Calculated properties

compound  symmetry  functional  result
Ba<sub>3</sub>GaAs<sub>3</sub>  Pnma  r2SCAN+rVV10  mean Bader basin volume (Ba) 29.8 Å³; mean Bader basin volume (Ga) 15.6 Å³; mean Bader basin volume (As) 40.7 Å³
Pd<sub>2</sub>AuGa<sub>8</sub>  C2/m  r²SCAN  mean Bader basin volume (Pd) 18.9 Å³; mean Bader basin volume (Au) 22.2 Å³; mean Bader basin volume (Ga) 15.1 Å³
Mg<sub>2</sub>AgSn  P4/mmm  r²SCAN  mean Bader basin volume (Mg) 7.0 Å³; mean Bader basin volume (Ag) 32.7 Å³; mean Bader basin volume (Sn) 36.8 Å³
orthorhombic EuFeO<sub>3</sub>  -  r2SCAN+U  mean Bader basin volume (Eu) 14.6 Å³; mean Bader basin volume (Fe) 7.3 Å³; mean Bader basin volume (O) 12.1 Å³
Ba<sub>6</sub>RhAgAu<sub>2</sub>  R3  r²SCAN  mean Bader basin volume (Ba) 39.3 Å³; mean Bader basin volume (Rh) 44.6 Å³; mean Bader basin volume (Ag) 49.0 Å³; mean Bader basin volume (Au) 48.5 Å³
Zr2NbSn  P4/mmm  r²SCAN  mean Bader basin volume (Zr) 17.1 Å³; mean Bader basin volume (Nb) 22.4 Å³; mean Bader basin volume (Sn) 27.1 Å³
Cd3Ge5Cl16  Cm  r2SCAN+rVV10  mean Bader basin volume (Cd) 16.0 Å³; mean Bader basin volume (Ge) 17.7 Å³; mean Bader basin volume (Cl) 31.5 Å³
Ti<sub>3</sub>Ni<sub>12</sub>Al  P4/mmm  r²SCAN  mean Bader basin volume (Ti) 8.8 Å³; mean Bader basin volume (Ni) 12.4 Å³; mean Bader basin volume (Al) 5.2 Å³
Sc<sub>4</sub>PtCu<sub>2</sub>Zn  R-3m  r²SCAN  mean Bader basin volume (Sc) 11.3 Å³; mean Bader basin volume (Pt) 29.7 Å³; mean Bader basin volume (Cu) 21.2 Å³; mean Bader basin volume (Zn) 22.7 Å³
CaB<sub>5</sub>O<sub>8</sub>(OH)·H<sub>2</sub>O  P2<sub>1</sub>/c  r2SCAN+rVV10  mean Bader basin volume (Ca) 11.9 Å³; mean Bader basin volume (H) 2.3 Å³; mean Bader basin volume (B) 1.4 Å³; mean Bader basin volume (O) 15.1 Å³
BaCu<sub>2</sub>Si<sub>2</sub>  I4/mmm  r²SCAN  mean Bader basin volume (Ba) 23.2 Å³; mean Bader basin volume (Cu) 15.4 Å³; mean Bader basin volume (Si) 20.1 Å³
Y<sub>2</sub>CuAu<sub>3</sub>  P4mm  r²SCAN  mean Bader basin volume (Y) 14.3 Å³; mean Bader basin volume (Cu) 17.8 Å³; mean Bader basin volume (Au) 24.8 Å³
Ca<sub>2</sub>Rh<sub>4</sub>GeAs<sub>3</sub>  P-4m2  r²SCAN  mean Bader basin volume (Ca) 13.2 Å³; mean Bader basin volume (Rh) 19.6 Å³; mean Bader basin volume (Ge) 16.1 Å³; mean Bader basin volume (As) 18.9 Å³
potassium monofluorophosphate  Pnma  r²SCAN  mean Bader basin volume (K) 19.5 Å³; mean Bader basin volume (P) 3.0 Å³; mean Bader basin volume (O) 18.4 Å³; mean Bader basin volume (F) 15.8 Å³
Y<sub>3</sub>Pd<sub>4</sub>Ge<sub>6</sub>  P2<sub>1</sub>/m  r²SCAN  mean Bader basin volume (Y) 16.1 Å³; mean Bader basin volume (Pd) 20.7 Å³; mean Bader basin volume (Ge) 19.2 Å³
YMgNi<sub>2</sub>Ga<sub>2</sub>  P-3m1  r²SCAN  mean Bader basin volume (Y) 16.3 Å³; mean Bader basin volume (Mg) 5.3 Å³; mean Bader basin volume (Ni) 18.8 Å³; mean Bader basin volume (Ga) 20.2 Å³
AlVO<sub>3</sub>  Pnma  r2SCAN+U  mean Bader basin volume (Al) 3.1 Å³; mean Bader basin volume (V) 8.1 Å³; mean Bader basin volume (O) 11.1 Å³
Ca<sub>4</sub>Cu<sub>3</sub>Zn<sub>2</sub>P<sub>5</sub>  P6<sub>3</sub>/mmc  r²SCAN  mean Bader basin volume (Ca) 13.2 Å³; mean Bader basin volume (Cu) 16.0 Å³; mean Bader basin volume (Zn) 14.0 Å³; mean Bader basin volume (P) 26.2 Å³
Nb<sub>3</sub>Cr<sub>8</sub>Al  R3m  r²SCAN  mean Bader basin volume (Nb) 14.8 Å³; mean Bader basin volume (Cr) 13.3 Å³; mean Bader basin volume (Al) 10.5 Å³
YSc2SiC  P4/mmm  r²SCAN  mean Bader basin volume (Y) 15.4 Å³; mean Bader basin volume (Sc) 12.1 Å³; mean Bader basin volume (Si) 37.6 Å³; mean Bader basin volume (C) 17.5 Å³
Y8GaTe4S3  R-3m  r2SCAN+rVV10  mean Bader basin volume (Y) 16.5 Å³; mean Bader basin volume (Ga) 33.6 Å³; mean Bader basin volume (Te) 39.1 Å³; mean Bader basin volume (S) 28.5 Å³
ScTaRuIr  F-43m  r²SCAN  mean Bader basin volume (Sc) 9.2 Å³; mean Bader basin volume (Ta) 13.8 Å³; mean Bader basin volume (Ru) 19.0 Å³; mean Bader basin volume (Ir) 22.4 Å³
Ba<sub>2</sub>Ir<sub>2</sub>Sn<sub>2</sub>N  C2/m  r²SCAN  mean Bader basin volume (Ba) 27.7 Å³; mean Bader basin volume (Ir) 27.5 Å³; mean Bader basin volume (Sn) 28.6 Å³; mean Bader basin volume (N) 12.8 Å³
SrCuAu4Al2  R-3m  r²SCAN  mean Bader basin volume (Sr) 19.6 Å³; mean Bader basin volume (Cu) 10.8 Å³; mean Bader basin volume (Au) 26.9 Å³; mean Bader basin volume (Al) 8.6 Å³